DFT results

[HSE06 hybrid DFT] hexagonal tungsten disilicide in P6222, +2% biaxial strain in the (11-20) plane, other dimensions held: calculated band gap = 0.46 eV [measured: WSi2 (hexagonal, P6222): band gap 0.4 eV (film, resistivity vs temperature)]